Calculated properties

With r2SCAN on PBEsol geometries, we obtain for silicon atoms randomly occupying titanium lattice sites in Ti (P63/mmc) (12.0 per 100 lattice sites) an approximate Ti share of the projected DOS at the Fermi level of 99 % and an approximate Si share of the projected DOS at the Fermi level of 1 %.
Calculations on the reaction NH3* → NH2* + H* on Mo(110) precovered with 12.5 NH per nm² (1.12 nm² cell) with optB88-vdW//rev-vdW-DF2 (remark: not checked against measurements) yield a reaction energy with each species adsorbed separately of -0.41 eV.
Calculations on F at the coincidence interface of Ir(111) with Ta-terminated WC-type TaN(0001) (one solute atom per 1.02 nm², matched at 16:13 surface cells, rotated by 13.9°, TaN strained by 2.7% and 2.7%) with r²SCAN (remark: this method missed its lab check; an idealized interface, with no sites tried inside the TaN; the host has moments that may be an artifact; the conductor would break within itself first) yield a Rice-Wang change in cleavage work per impurity atom (negative when embrittling), impurity left on the TaN side of the cleaved interface of -2.81 eV and a change in ideal work of separation per unit area on solute segregation, solute remaining on the TaN surface of -0.44 J/m2.
Calculations on F adatom on free-standing monolayer 2H-MoS2 with HSE06 (remark: such sites, shapes and spins missed their lab check) yield a z(F) − z(outer atomic plane), charge state q = 0 of 1.65 Å, a F Bader charge, charge state 0 of -0.56 e, a total spin magnetisation (q = -1) of 0.0 μ_B, a d(F–S) to the nearest neighbour at q = -1 of 2.46 Å, a z(F) − z(outer atomic plane), charge state q = -1 of 1.69 Å and a F Bader charge, charge state -1 of -0.75 e.
Calculations on Ag on C's site in C (Fd-3m) (neutral, 3 unpaired electrons, 1e20 defects/cm³) with HSE06 (partly with r2SCAN force constants) + T-matrix and Boltzmann transport (remark: the same calculation in r2SCAN missed its lab check; leaves out scattering by the defect's spin or reorientation; from a small supercell, whose images affect the defect strongly) yield a mean phonon-defect scattering rate τ⁻¹ at 4 THz from the mass perturbation VM alone of 4.3 ns⁻¹, a mean phonon-defect scattering rate τ⁻¹ at 6 THz from the mass perturbation VM alone of 59 ns⁻¹, a mean phonon-defect scattering rate τ⁻¹ at 8 THz from the mass perturbation VM alone of 840 ns⁻¹, a mean phonon-defect scattering rate τ⁻¹ at 12 THz from the mass perturbation VM alone of 130 ns⁻¹, a mean phonon-defect scattering rate τ⁻¹ at 16 THz from the mass perturbation VM alone of 64 ns⁻¹ and a mean phonon-defect scattering rate τ⁻¹ at 24 THz from the mass perturbation VM alone of 75 ns⁻¹.
Calculations on the aqueous oxidation of the In-P bond of In(OH)2(H2O)-PH2 (a cluster model of InP) by H2O2 (3 further explicit waters, etchant at 1 mol/L, multistep oxidation) with ωB97M-V/C-PCM//B3LYP-D4 (remark: this method missed its lab check; probably too high, as this functional overestimates saddles with a long O-O bond; includes the metal's uptake of water; the metal may hold too few waters) yield a Gibbs energy of the first transition state relative to the separated reactants (P-O forms, O-O breaks and 2 H transfers, 25 °C) of 104.9 kJ/mol.
With r²SCAN, we obtain for diffusion of W-site Ge via W vacancies in bcc W (path: the lowest for long-range travel) a migration barrier of 2.26 eV.
With optB86b-vdW on r2SCAN geometries, we obtain for vacancy-mediated Ru self-diffusion in RuTi (Pm-3m) (self-diffusion, rich limits set by the pure elements or spontaneous vacancies, ignoring other compounds) (remark: the same calculation in r2SCAN missed its lab check; an upper bound; diffusion in real samples may be far faster) a Q with thermal equilibrium vacancies (Ru-rich limit) of 6.77 eV and a Q with thermal equilibrium vacancies (Ti-rich limit) of 5.24 eV.
With rev-vdW-DF2, we obtain for Al(hfac)(CH3)2 adsorbed on Al-terminated θ-CuAl2(001) (hfac: hexafluoroacetylacetonate) (remark: this method missed its lab check) a surface binding energy of the adsorbate, Eb (negative if bound) of -2.50 eV and a ΔE_form, energy zero set by solid Al and CH4, H2O, HF and H2 gases of 6.66 eV.
Calculations on a Ga atom (bonded to 5 O; 3.46 Å from the defect) at interstitial H (charge -1; as H on metal; nearest metals Ga at 1.5 Å, Ga at 1.9 Å, Ga at 2.9 Å, Ga at 3.2 Å and Ga at 3.3 Å) in Ga2O3 with an amorphous structure with LAK on r2SCAN geometries (remark: such values missed their lab check; a learned potential made the glass; usually not the lowest form at this charge) yield a NQCC C_Q for Ga-71 of -20.5 MHz.
Calculations on the reaction O-Co(C5H5)* + H2O → O-Co(OH)* + CpH (co-reactant's ligand exchange; following O-H* + CoCp2 → O-Co(C5H5)* + CpH; the grafted Co is bonded to one O and one OH of the surface) on α-cristobalite SiO2(101) with 4.9 single silanols per nm² (1.63 nm² cell) with transition-state theory on HSE06-D3(BJ)//r2SCAN+rVV10 (remark: r2SCAN+rVV10 missed its lab check on barriers; a spin crossing wasn't calculated; its electronic state is in doubt; the products lie above the transition state; the reference surface isn't in its lowest form; the reference surface relaxed to a lower form) yield a common logarithm of the rate constant in s⁻¹ for the adsorbed reactant to cross the barrier at 100 °C of 3.8, a common logarithm of the rate constant in s⁻¹ for the adsorbed reactant to cross the barrier at 200 °C of 5.8, a common logarithm of the rate constant in s⁻¹ for the adsorbed reactant to cross the barrier at 300 °C of 7.1 and a common logarithm of the rate constant in s⁻¹ for the adsorbed reactant to cross the barrier at 400 °C of 8.0.
With optB88-vdW on rev-vdW-DF2 geometries, we obtain for an ordered monolayer of the alkene C10H20 (Si-H* + R-CH=CH2 → Si-CH2CH2R*, R = octyl) on hydrogen-terminated silicon (111) surface with a single hydrogen atom on every outermost silicon atom (3.91 molecules per nm², 2 per cell) (remark: not checked against measurements) a monolayer formation energy per molecule from the uncoated substrate and the vapor (negative values favorable) of -2.30 eV.
Calculations on gaseous Sn(NH2) (name: amidotin) with PBE0-D3(BJ)//ωB97X-D3(BJ) (remark: not checked against measurements) yield a vertical IE of 6.66 eV, an adiabatic ionization potential of 6.63 eV, a VEA of 0.44 eV, an EA_ad of 0.62 eV and an anion VDE of 0.81 eV.
Calculations on the gas-phase reaction BMe2(NH2) → BMe(NH2) + Me with a collision-limit estimate on ωB97M-V//PBE0-D3(BJ) (remark: not checked against measurements) yield an upper limit of log10 k∞ (k∞ in s⁻¹) at 200 °C of -29.9, an upper limit of log10 k∞ (k∞ in s⁻¹) at 300 °C of -21.4 and an upper limit of log10 k∞ (k∞ in s⁻¹) at 400 °C of -15.4.
Calculations on the initial uptake of dichlorobis(cyclopentadienyl)hafnium after the inhibitor acetic acid (100 Pa; a full layer wherever it stays) on clean Cu(111) compared with amorphous SiO2 with an OH density of 4.1 nm⁻² (precursor at 10 Pa) with transition-state theory on r2SCAN+rVV10 (no better than guessing on published processes) (remark: this method missed its lab check on sticking probabilities; first steps on ideal surfaces, not a film's selectivity; one patch of a glass that a learned potential made; the limits are for a further step that takes 1 s or no time; the reference surface relaxed to a lower form; the slab has a lower form; this approach missed its lab check on selectivity; uptake on Cu(111) is rough; uptake on SiO2 is rough) yield a lower limit of the common logarithm of the Cu(111)-to-SiO2 uptake-rate ratio at 150 °C of -3.3, a lower limit of the common logarithm of the Cu(111)-to-SiO2 uptake-rate ratio at 250 °C of -4.8, a log10(uptake rate on Cu(111) / uptake rate on SiO2) at 150 °C, upper limit of 12.1 and a log10(uptake rate on Cu(111) / uptake rate on SiO2) at 250 °C, upper limit of 10.2.
Calculations on an H atom (of a hydroxyl; nearest O at 0.988 and 1.82 Å; its O has Ga at 1.98 Å (which has 5 O), In at 2.14 Å (6 O)) at interstitial H (charge -1; as a hydroxyl; nearest metals Ga at 2.5 Å, In at 2.6 Å, Zn at 2.8 Å, Zn at 2.9 Å and In at 3.1 Å) in InGaZnO4 with an amorphous structure with LAK on r2SCAN geometries (remark: such values missed their lab check, which had only other elements; a learned potential made the glass; it may ionize in a larger cell; metals trap two of the electrons, and in HSE06 such forms are almost never as stable as charge +1) yield a ²H QCC (C_Q) of 0.222 MHz and an asymmetry parameter η of the electric field gradient tensor of 0.08.
Calculations on the gas-phase dissociative ionization e⁻ + SiPh(OMe)3 → Si(OMe)3 + Ph⁺ + 2 e⁻ with r2SCAN-D4//ωB97X-D3(BJ) (remark: not checked against measurements) yield a 0 K thermochemical threshold energy of 12.45 eV.
With rev-vdW-DF2, we obtain for *CH3I → *CH3 + *I on Mo3Si(110) (Si-terminated) a dTS(C-I), breaking bond of 2.63 Å, a rigid-slab imaginary frequency at the first-order saddle point, given as a positive number of 432 cm^-1, a Q_ads^TS (Bader, net) of -0.18 e and a ZPE correction to Ea,fwd of -0.04 eV.
With HSE06, we obtain for N_{O} in monoclinic HfO2 (P21/c) (on the O site with 3 Hf neighbours at a mean 2.08 Å, net spin 1 μB at charge +4 and 0 μB at charge +3, in a metastable form at charge +3) (remark: it has rearranged away from the named sites; one charge is never the lowest (negative U); the host also self-traps holes; such barriers missed their lab check, and real ones can be far lower) a ΔEb for hole capture, q = +3 (classical, from potential energy curves along the configuration coordinate) of 0.00 eV and a non-radiative hole-capture barrier by Marcus theory, starting from charge state +3 of 0.00 eV.
Calculations on Hf interstitial in a-Ta36Si14N50 (relaxed from the largest voids, mean over sites) with PBEsol on r2SCAN geometries (remark: not checked against measurements; a learned potential made the glass; the glass settled further at some sites) yield a solution energy relative to bulk Hf of -2.28 eV.
Calculations on an unsupported 1.45-nm-thick nanosheet with (111) faces, made of Cu (Fm-3m) (7 atomic layers) with PBEsol on rescaled r2SCAN geometries (remark: this method missed its lab check on elements' work functions) yield a WF of 4.92 eV.
With optB88-vdW//PBE0-D3(BJ), we obtain for the gas-phase reaction Al(CH3CH(CH2)CH3)2Cl → Al(CH3CH(CH2)CH3)Cl + CH3CH(CH2)CH3 (remark: not checked against measurements) a molar reaction enthalpy at 298 K of 305.1 kJ/mol.
Calculations on the gas-phase dissociative electron attachment e⁻ + IrCp(CO)(OH2) → IrCp(OH2)⁻ (as loosely held pieces) + CO with r2SCAN-D4//ωB97X-D3(BJ) (remark: not checked against measurements) yield a 0 K thermochemical threshold energy of 2.35 eV.
With r2SCAN-D4/SMD//B3LYP-D4, we obtain for Si–Si cleavage through NH3-assisted water attack on SiH(SiH3)2-SiH3 (a molecular model of silicon) in aqueous solution (3 further explicit waters, etchant at 1 mol/L, associative path) (remark: this method missed its lab check; the change with temperature is unreliable) a log10 of the pseudo-first-order Eyring rate constant per bond in s⁻¹ at 80 °C and 1 mol/L etchant of -3.3.
Calculations on the reaction Sc(CH3CH(CH2)CH3)Br2* → Sc(CH3C(CH2)CH3)Br2* + H* on Al/Sc-terminated Al3Sc(111) with harmonic transition-state theory on rev-vdW-DF2 (remark: this method missed its lab check on barriers; the barrier may be too low, as DFT didn't follow the whole path) yield a log10(kf/s⁻¹) at 200 °C of 8.2, a log10(kf/s⁻¹) at 300 °C of 9.1, a log10(kf/s⁻¹) at 400 °C of 9.7 and a lg(k_rev/s⁻¹) at 300 °C, site-normalised, unit coverages of 7.0.
With PBEsol ΔSCF on r2SCAN+rVV10 geometries, we obtain for a C atom (bonded to 3 H, and to Al of the surface) of intact adsorbed AlMe3 on amorphous Al2O3 with 7.2 F per nm² (coverage 0.90 per nm²) (remark: its lab check passed, but had no case like this; one small patch, and a learned potential made the glass; the surface is metastable, as it has a lower form; partly dissociated, with a bond stretched by over 18%; at best metastable, as a reacted form is lower; a bond of the surface opens) a C 1s core-electron binding energy (CEBE) from the adsorbate-free substrate's vacuum level on a scale anchored to one measured line of 290.56 eV.
Calculations on an O vacancy near the interface of amorphous SiO2 on amorphous InGaZnO4 (3.0 Å into the amorphous SiO2 from interface 2, at a site bonded to 2 Si) with HISS (remark: one site in one model; not converged with the cell's size; the same calculation in HSE06 missed its lab check) yield an effective electron correlation energy, U_eff, of the defect in charge state +1 of -3.43 eV.
Calculations on Cr on In's site in bixbyite In2O3 (Ia-3) (charge +1, spin 1, on the In site with 6 O at a mean 2.19 Å, about C2 symmetry, nucleus: In with 6 O at 2.12 to 2.32 Å, 3.37 Å from the atom with the most spin, mean of 2 alike) with DD-PBE0 on HSE06 geometries yield a CQ(¹¹⁵In) of -100 MHz and a net unpaired spin inside the atomic Voronoi polyhedron of 0.003 electrons.
With r2SCAN+rVV10, we obtain for a vacuum-separated ZrO2 (011) slab containing 8 cation planes and constructed from the non-centrosymmetric orthorhombic structure (space group Pca2_1) (polar axis c, with 1 × (Cl⁻ added on the positive face and H⁺ added on the negative face) per 38 Å² cell) (remark: not checked against measurements) a cation layer 7–8 spacing (numbering from the +P face) of 1.619 Å.
Calculations on the gas-phase reaction CoH(PF3)4 → Co(PF3)4 + H with RPBE//PBE0-D3(BJ) (remark: not checked against measurements) yield a molar reaction enthalpy at 298 K of 264.9 kJ/mol.
With detailed balance with unit sticking on rev-vdW-DF2, we obtain for the MoO2Cl2 adsorbate on a Mo/Si-terminated (110) slab of tetragonal MoSi2 (remark: this method missed its lab check on binding energies) a log10(kd/s⁻¹) for desorption at 200 °C of -20.1, a log10(kd/s⁻¹) for desorption at 300 °C of -13.4 and a log10(kd/s⁻¹) for desorption at 400 °C of -8.7.
Calculations on Cu_{C} in beta-SiC (charge +3, Cu relaxed off the site, like an interstitial beside a vacancy, no free-carrier scattering, 1e20 defects/cm³) with r2SCAN + T-matrix and Boltzmann transport (remark: this method missed its lab check on dopants that give free carriers; the defect's scattering is probably a little low; may not be converged in the phonon mesh) yield a phonon thermal conductivity kph at 300 K for a Casimir length of 20 nm of 26.6 W/(m K), a phonon thermal conductivity kph at 300 K for a Casimir length of 100 nm of 50.5 W/(m K) and a phonon thermal conductivity kph at 300 K for a Casimir length of 1000 nm of 75.2 W/(m K).